Calculated properties

Crystal & Symmetry & System & Theory & Result \\
\hline
PtNiSi2 & Pmn21 & - & optB88-vdW & average DOS within approximately ±0.2 eV of the Fermi level 0.305 states/eV per atom \\
L21 MnNi2Sn & - & - & GGA-PBE & average DOS within approximately ±0.2 eV of the Fermi level 0.655 states/eV per atom; mean Fermi speed 4.441 10⁵ m/s; spin polarization near the Fermi level -27.79 %; maximum local spin moment 3.468 Bohr magnetons \\
cubic yttrium iron telluride (YFeTe3) & Pm-3m, #221 & - & AM05 & average DOS within approximately ±0.2 eV of the Fermi level 1.393 states/eV per atom; spin polarization near the Fermi level -62.20 %; maximum local spin moment 2.389 Bohr magnetons \\
trigonal C2Hf2NZr & P-3m1, #164 & cell parameters taken from Hf2TaC2N & GGA-PBEsol & average DOS within approximately ±0.2 eV of the Fermi level 0.161 states/eV per atom; isotropically averaged Drude plasma energy 5.519 eV; intraband plasma energy for polarisation parallel to the basal plane 5.963 eV; ω_p ∥ c 4.502 eV; mean ρ_0 × λ over crystal directions 14.85 10⁻¹⁶ Ω m²; in-plane ρλ product 12.75 10⁻¹⁶ Ω m² \\
orthorhombic GePt2Si & Pmc21, #26 & cell parameters taken from Ni2GeSi & GGA-PBE & average DOS within approximately ±0.2 eV of the Fermi level 0.209 states/eV per atom \\
HfSnS4 & Cmmm & - & GGA-PBEsol & average DOS within approximately ±0.2 eV of the Fermi level 0.112 states/eV per atom \\
hexagonal molybdenum mononitride & P63/mmc, #194 & +2% (0001) biaxial strain, out-of-plane dimension fixed & LDA (VWN) & average DOS within approximately ±0.2 eV of the Fermi level 0.430 states/eV per atom \\
hexagonal close-packed osmium & - & external pressure of 2.5 GPa & r²SCAN & average DOS within approximately ±0.2 eV of the Fermi level 0.560 states/eV per atom; mean Fermi speed 8.324 10⁵ m/s \\
monoclinic platinum rhenium telluride (PtReTe4) & P2/m, #10 & - & r²SCAN & average DOS within approximately ±0.2 eV of the Fermi level 0.522 states/eV per atom; spin polarization near the Fermi level -0.33 %; maximum local spin moment 1.307 Bohr magnetons \\
hexagonal CoCu intermetallic & P-6m2, #187 & - & GGA-PBEsol & average DOS within approximately ±0.2 eV of the Fermi level 1.034 states/eV per atom; mean Fermi speed 3.136 10⁵ m/s; spin polarization near the Fermi level -67.86 %; maximum local spin moment 1.692 Bohr magnetons \\
orthorhombic Al3SiTi4 & Cmmm, #65 & - & optB88-vdW & average DOS within approximately ±0.2 eV of the Fermi level 0.731 states/eV per atom \\
orthorhombic Ti2TaMo3 intermetallic & Cmmm, #65 & biaxially strained by -2% in the (001) plane & GGA-PBEsol & average DOS within approximately ±0.2 eV of the Fermi level 1.162 states/eV per atom; strain energy per atom 12.14 meV per atom; avg. in-plane stress (+ = tension) -5.630 GPa \\